| Compound | System | Functional | Remark | log10(k_1/s⁻¹), forward step, T = 200 °C | log10(k_1/s⁻¹), forward step, T = 300 °C | log10(k_1/s⁻¹), forward step, T = 400 °C |
|---|---|---|---|---|---|---|
| HCOOH(a) → CHOH(a) + O(a) on the Mo(110) surface with a preadsorbed chlorine density of 5.3 atoms/nm² | in-plane cell area 1.12 nm² | harmonic transition-state theory on rev-vdW-DF2 | this method missed its lab check on clean surfaces' barriers; the layer rearranges into a higher form than its reference, and a lower one may exist; the barrier may be too high, as the path starts above the reactants' lowest state | 9.7 | 10.3 | 10.8 |